Simulation summary

| crystal | symmetry | method | result | experiment |
|---|---|---|---|---|
| cubic BaF2 | Fm-3m | PBE+D3 | lowest Γ-point phonon frequency excluding acoustic modes (imaginary reported as negative) 172.4 cm^-1; mean high-frequency relative permittivity 2.354; directionally averaged long-wavelength refractive index 1.534; birefringence Δn (n<sub>e</sub> − n<sub>o</sub>) 0.000 | electronic permittivity = 2.15 (fluorite, 298 K), refractive index = 1.5 (emission peak 310 nm) |
| ordered Al<sub>0.25</sub>In<sub>0.75</sub>Sb | P-43m, No. 215 | r2SCAN | lowest Γ-point phonon frequency excluding acoustic modes (imaginary reported as negative) 41.40 cm^-1 | - |